First-principles data

formula	space group	case	theory	remark	result
HfWTi2O8	P-4m2	Nb_W, 1/4 substitution	MS-B86bl	doubtful: it includes the strain energy of another functional's geometry	substitution energy -3.2 eV
Ti2Cr2GaS8	Imm2	neutral Ti vacancy, 26-atom cell	HSEsol	-	cell spin magnetic moment 10 μB; largest single-site spin moment (m_max) 2.921 μB
(110) V5RhPt4 surface	P4/mmm	7.6 Å slab	DFT-HSE06	-	calculated band-gap energy 0.0 eV
SnGe4S3Te2	I4mm	-	DFT-r2SCAN	-	unit-cell edge length a 4.068 angstrom; c 29.64 angstrom; ρ 5.149 g/cc; mean nearest-neighbour distance 2.590 angstrom; ⟨dNN⟩ for S 2.415 angstrom
Sc4Ru2GaSn	R-3m	V_Sc^0 (next to 1 Ga, 4 Ru, 6 Sc and 3 Sn), 32-atom simulation cell, with respect to the elemental phases	DFT-r2SCAN	-	defect formation enthalpy ΔHf 1.8 eV
Zr4RuRh3	Amm2	-	r²SCAN+rVV10	-	formation energy from the elements -0.8 eV per atom
YScO3	Pmn2_1	-	DFT-r2SCAN	-	VRH shear modulus G 62.42 GPa; isotropic Young's modulus in the Voigt–Reuss–Hill (VRH) scheme 165.5 GPa; mixing energy relative to Sc2O3 and Y2O3 in the Pnma structure 35.53 meV/atom; polycrystalline transverse sound velocity 3.471 km s⁻¹; Debye temperature from elastic constants 510.8 K
MnFe6Ga	P-6m2	-	DFT-PBEsol	doubtful	net magnetization 0.7 μB per atom
HfNb3O6	R-3	Lu substituting for Hf, 1 in 4	r²SCAN+D3(BJ)	doubtful: the moment doesn't fit the electron count, so bands are partly filled on this k-mesh	cell spin magnetic moment 0.778 μB; largest single-site spin moment (m_max) 0.062 μB
VB2	-	(10-11) film, about 8 Å thick, with Ti for the outermost V	DFT-PBEsol	-	electronic DOS in a window of about ±0.2 eV centered on the Fermi energy 0.299 states/eV per atom
Co3NiCu2	P-6m2	-	DFT-HSE06	doubtful: it includes the strain energy of another functional's geometry	formation energy from the elements 0.1 eV per atom
Ba3In4Ge2	C2/m	-	DFT-PBEsol	-	electronic DOS in a window of about ±0.2 eV centered on the Fermi energy 0.269 states/eV per atom; VRH shear modulus G 18.73 GPa; isotropic Young's modulus in the Voigt–Reuss–Hill (VRH) scheme 47.19 GPa; polycrystalline Poisson's ratio ν (Hill average) 0.260; isotropic aggregate VP 3.058 km s⁻¹; polycrystalline transverse sound velocity 1.743 km s⁻¹